First-principles data

indium gallium oxide (InGaO3) (R-3, no. 148), (01-12) surface
functional: r²SCAN
surface energy: 1.36 J m-2

nickel zinc arsenide (NiZnAs) (P-42m, no. 111), (100) surface, no spin
functional: r²SCAN
remark: perhaps lowered by a distortion
surface energy: 0.79 J m-2

W7Mo (R-3m), (0001) surface
functional: r²SCAN
surface energy: 3.71 J m-2

Ba2SiH4(301) surface (Imm2, no. 44)
functional: r2SCAN+rVV10
remark: may be polar
surface energy: 0.43 J m-2

In3Te2 (R-3m), (0001) surface
functional: RPBE
surface energy: 0.09 J m-2

lutetium scandium antimonide (LuScSb2) (I41/amd, no. 141), (001) surface
functional: r2SCAN+rVV10
surface energy: 0.77 J m-2

Hf2AlN MAX phase (P63/mmc), (20-21) surface
functional: r2SCAN+rVV10
surface energy: 2.12 J m-2

LaCu2Si (P63/mmc), (10-12) surface
functional: r²SCAN
surface energy: 1.25 J m-2

B20 PtAl (P213), (201) surface
functional: r²SCAN
surface energy: 1.88 J m-2

TiRhSi (Pnma), (102) surface
functional: r²SCAN
surface energy: 2.42 J m-2

SrCrO3 (P4/mmm), (103) surface
functional: r²SCAN
surface energy: 0.89 J m-2

ZrCoNiGaAl4(001) surface (I4mm, no. 107)
functional: r²SCAN
surface energy: 1.72 J m-2

scandium titanium nitride (ScTi5N3) (Pmn21, no. 31), (310) surface
functional: r²SCAN
surface energy: 2.52 J m-2

strontium copper niobium oxide (Sr2Cu3NbO6) (P63/mcm, no. 193), (21-30) surface
functional: r²SCAN
surface energy: 0.69 J m-2

yttrium magnesium silicide (Y4Mg3Si2) (P2/m, no. 10), (10-2) surface
functional: r²SCAN
surface energy: 1.06 J m-2

Mo-Re-Al compound Mo2ReAl (Fm-3m, no. 225), (221) surface
functional: r²SCAN
surface energy: 2.55 J m-2

(NH4)3Zn5In2F15(11-1) surface (C2, no. 5)
functional: r²SCAN
surface energy: 0.42 J m-2

SiTe2(100) surface (I-43m, no. 217)
functional: r²SCAN
surface energy: 0.26 J m-2

Cs6Pb5InBr18 (P-1), (210) surface
functional: r2SCAN+rVV10
surface energy: 0.21 J m-2

barium silver oxide (Ba2AgO3) (Immm, no. 71), (110) surface
functional: r2SCAN+rVV10
surface energy: 0.70 J m-2

Ba2Sb2O7(110) surface (Imma, no. 74)
functional: r²SCAN
surface energy: 0.86 J m-2

Ta-Rh-Pt compound Ta4RhPt7 (C2, no. 5), (010) surface
functional: r²SCAN
surface energy: 2.42 J m-2

Sc(SH)S(0001) surface (R3m, no. 160)
functional: r²SCAN
remark: may be polar
surface energy: 0.35 J m-2

Al2SeS(0001) surface (R3m, no. 160)
functional: r²SCAN
surface energy: 0.03 J m-2